| Crystal | Space group | Case | Functional | Seebeck coefficient at 600 K (doping 1e+18 per cm³) [μV/K] | Seebeck coefficient at 600 K (doping 1e+19 per cm³) [μV/K] | Seebeck coefficient at 600 K (doping 1e+20 per cm³) [μV/K] | Seebeck coefficient at 600 K (doping 1e+21 per cm³) [μV/K] |
|---|---|---|---|---|---|---|---|
| wurtzite InN | P6$_{3}$mc | valence-band holes | HSE06 + SOC | 684 | 505 | 309 | 132 |